Calculated properties

Crystal; Symmetry; System; Method; Remark; Result
Ga₅AlP₄Sb₂; Pmm2; Te atom occupying a Sb lattice site, sublattice concentration 1/8; DFT-HSE06; -; "calculated widest gap near the Fermi level 0.940 eV; calculated gap between filled and empty levels 0.000 eV"
VCoNi2Si5; Imm2; (100) surface, 5.7 Å film; DFT-r2SCAN; -; "mean distance to the nearest neighbour 2.284 Å; distance between the film's outermost nuclei 3.946 Å; shortest distance between two atoms 2.240 Å"
TaW₂MoAs₆; Cm; neutral W-on-As antisite defect (next to 1 Mo and 3 W), 30-atom supercell, referenced to the pure elements; PET-MAD-S 1.6 (machine-learned potential); -; defect formation energy 2.71 eV
BaNbP₂O₈; P-3m1; Si atom occupying a P lattice site, sublattice concentration 1/6; HISS; -; density of states within about 0.4 eV of the Fermi level 0.189 states/eV per atom
InGaZnO₄; R3m; Pb atom occupying an In lattice site, sublattice concentration 1/4; optPBE-vdW; doubtful: the k-mesh, or the interpolation on it, may be too coarse; "net spin moment of the cell 0.124 μB; largest spin moment on one atom 0.032 μB"
LiScC2O6; R-3; Ge substituting for C, 1 in 8; r2SCAN+D3(BJ); -; substitution energy 0.98 eV
Sc5Ge2Te2; Cmce; Sn substituting for Ge, 1 in 8; PET-OMat-S (machine-learned potential); -; substitution energy 0.63 eV
CoPd₃Ni₃; R3m; -; MACE-MPA-0 (machine-learned potential); -; bulk modulus 180 GPa
Heusler NbCo₂Al; -; neutral Nb-on-Co antisite defect, calculated in a cell of 32 atoms; HSE03; -; "density of states within about 0.4 eV of the Fermi level 0.267 states/eV per atom; net spin moment of the cell 12.01 μB; largest spin moment on one atom 1.421 μB"
Ti4InSnC2; P-6m2; (11-20) surface, 7.8 Å film; PET-MAD-S 1.6 (machine-learned potential); -; surface energy 2.25 J/m²
FeCo4; I4/m; -; DFT-r2SCAN; -; energy of formation -0.11 eV per atom
Cd3Zn2SeTe4; R3m; (11-20) surface, 8.8 Å film; PET-MAD-S 1.6 (machine-learned potential); -; surface energy 0.29 J/m²
Pt₄Zn₃Ga; I4/mmm; (100) face, d_slab = 4.0 Å; HISS; -; calculated band gap 0.00 eV
RaSnF₆; R-3; -; DFT-PBEsol; -; calculated band gap 5.16 eV
CuTa₂O₆; Imm2; -; DFT-HSE06; -; "lattice constant a 5.631 Å; lattice constant b 7.435 Å; lattice constant c 5.194 Å"
TiWNi2Si2; P21/m; -; DFT-r2SCAN; -; "lattice constant a 6.083 Å; lattice constant b 3.621 Å; lattice constant c 6.927 Å; density 8.823 g/cm³; mean distance to the nearest neighbour 2.366 Å; β of the conventional cell 91.18 °"
PdTl2F5; P4/mmm; -; DFT-r2SCAN; -; "lattice constant a 5.977 Å; lattice constant c 4.231 Å"
Ag₂SbTe₂Se; Cmc2₁; -; DFT-PBEsol; without LO-TO splitting; top optical phonon 209 cm⁻¹
YPd2Si; P63/mmc; (10-10) surface, 11.0 Å film; PBEsol+DMFT; -; "largest lasting moment of a d shell in the paramagnet 0.018 μB; largest instantaneous moment of a d shell 0.764 μB; mass enhancement of the quasiparticles 1.011"
PtAg₅; P-62m; (10-10) face, d_slab = 4.3 Å; DFT-r2SCAN; -; work function 4.37 eV
W₆Mo; Fmmm; (100) face, d_slab = 7.9 Å; EAM (force field); -; surface energy 2.92 J/m²
RhPdAs; -; (100)-oriented slab, ≈8-Å-thick layer, indices in the ordered crystal's lattice basis; DFT-HSE06; -; density of states within about 0.2 eV of the Fermi level 0.385 states/eV per atom
MnGe; P6/mmm; (10-10) face, d_slab = 7.2 Å; DFT-PBEsol; -; "density of states within about 0.2 eV of the Fermi level 0.628 states/eV per atom; spin polarisation near the Fermi level -26.26 %; largest spin moment on one atom 2.037 μB"
Ti5Mo; P-1; (001) surface, 13.2 Å film; r2SCAN+SOC; -; work function 4.29 eV